Computed values

We ran r²SCAN, with HSE06's ε∞ on monoclinic Ba2Cu(AsO4)2 [C2/m] and found that its static ε_r is 7.0. We ran r²SCANh on spinel ZnIn2O4 [Fd-3m] and found that its static ε_r is 10.1. We ran r²SCANh on KCaSiO3(OH) [P21] and found that its static ε_r is 9.1. When monoclinic Na2MnSnS4 [C2] is calculated with r²SCAN+rVV10, with HSE06's ε∞, the static ε_r is 9.3. We ran hybrid DFT (HSE06) on CuPt-ordered InGaP2 [R3m] and found that its static ε_r is 11.7. We ran B3LYP on tetragonal MgBeSn2P4 [I-4] and found that its static ε_r is 11.2. When rhombohedral CuTaO3 [R-3c] is calculated with hybrid DFT (HSE06), the static ε_r is 270.3. We ran DFT (r2SCAN) on monoclinic Sc2GeO5 [C2/c] and found that its static ε_r is 17.6. We ran r²SCANh on tetragonal Cd2SnGeP4 [I-4] and found that its static ε_r is 12.4. When tetragonal Ag2CdO4 [I4_1/amd] is calculated with r²SCANh, the static ε_r is 11.5. When monoclinic BaMg2Al2N4 [Cm] is calculated with r²SCANh, the static ε_r is 14.1. We ran r²SCANh on MgGa2O4 [P21/c] and found that its static ε_r is 9.2. When MgGa2O4 (spinel, Fd-3m) is measured, the static permittivity is 9.3 (maximum value among ceramics).